| Formula | Space group | Case | Theory | Remark | Density of states within about 0.2 eV of the Fermi level [states/eV per atom] |
|---|---|---|---|---|---|
| TiSnTaS6 | Cm | sheet, 2 layers | DFT (LDA) | - | 0.304 |
| NiCuTe | P4/nmm | - | rVV10 | - | 0.494 |
| Y3PtAu2In3 | P-62m | (10-10) surface, thickness t = 19.9 Å | DFT-HSE06 | doubtful | 0.455 |
| ThNiSi | I41md | (100) surface, 8.1 Å film | DFT-PBEsol | - | 0.825 |